{"formula": "rhombohedral ThPuP2", "sg": "R-3m", "xc": "r²SCAN", "formation energy per atom [eV/atom]": -1.7}
{"formula": "Ca4ScSn3", "sg": "I4/mcm", "xc": "r²SCAN", "formation energy per atom [eV/atom]": -0.8}
{"formula": "orthorhombic Cs2MgZnAs2", "sg": "Ibam", "xc": "r²SCAN+rVV10", "formation energy per atom [eV/atom]": -0.7}
{"formula": "monoclinic K3SrAc2O6", "sg": "C2/m", "xc": "r²SCAN", "formation energy per atom [eV/atom]": -2.5}
{"formula": "monoclinic Tl3MnPa2S6", "sg": "C2/m", "xc": "r²SCAN+rVV10", "formation energy per atom [eV/atom]": -1.2}
{"formula": "orthorhombic calcium zinc oxysulfide", "sg": "Pca21", "xc": "r²SCAN", "formation energy per atom [eV/atom]": -2.0}
{"formula": "NiCu", "sg": "P63/mmc", "xc": "r²SCAN", "formation energy per atom [eV/atom]": 0.0}
{"formula": "monoclinic Sc8GeTe3", "sg": "Pm", "xc": "r²SCAN", "formation energy per atom [eV/atom]": -0.9}
{"formula": "orthorhombic La2Ru5Si4", "sg": "Fmmm", "xc": "r²SCAN", "formation energy per atom [eV/atom]": -0.8}
{"formula": "Ho2Ni3Si5", "sg": "Ibam", "xc": "r²SCAN", "formation energy per atom [eV/atom]": -0.8}
{"formula": "triclinic C18H32O22Y2", "sg": "P-1", "xc": "r²SCAN+rVV10", "formation energy per atom [eV/atom]": -0.9}
{"formula": "orthorhombic CeTbAgS4", "sg": "Imma", "xc": "r²SCAN+rVV10", "formation energy per atom [eV/atom]": -1.7}
{"formula": "C2H12F5N6Sb", "sg": "C2/m", "xc": "r²SCAN+rVV10", "formation energy per atom [eV/atom]": -0.9}
{"formula": "monoclinic Ca3ZnAl3", "sg": "C2/m", "xc": "r²SCAN", "formation energy per atom [eV/atom]": -0.3}
{"formula": "Tl2CeCl6", "sg": "P21/c", "xc": "r²SCAN+rVV10", "formation energy per atom [eV/atom]": -1.8}
{"formula": "triclinic C10H11Cl4CuN3", "sg": "P-1", "xc": "r²SCAN+rVV10", "formation energy per atom [eV/atom]": -0.2}
{"formula": "orthorhombic KYMnS3", "sg": "Cmcm", "xc": "r²SCAN+rVV10", "formation energy per atom [eV/atom]": -1.8}
{"formula": "hexagonal CePtIn", "sg": "P-62m", "xc": "r²SCAN", "formation energy per atom [eV/atom]": -1.1}
{"formula": "triclinic Ni3Mn2Ti(PO4)6", "sg": "P1", "xc": "r²SCAN+U", "formation energy per atom [eV/atom]": -2.2}
{"formula": "Y2Pt3Si", "sg": "R-3m", "xc": "r²SCAN", "formation energy per atom [eV/atom]": -1.2}
{"formula": "monoclinic Rb2Au2PuSe4", "sg": "C2/m", "xc": "r²SCAN+rVV10", "formation energy per atom [eV/atom]": -1.1}
{"formula": "Na2CeHfSe4", "sg": "P2/m", "xc": "r²SCAN+rVV10", "formation energy per atom [eV/atom]": -1.6}
{"formula": "monoclinic UTeO6", "sg": "P21/c", "xc": "r²SCAN", "formation energy per atom [eV/atom]": -2.1}
{"formula": "monoclinic CsFe2Cl6", "sg": "C2", "xc": "r²SCAN+U+rVV10", "formation energy per atom [eV/atom]": -1.3}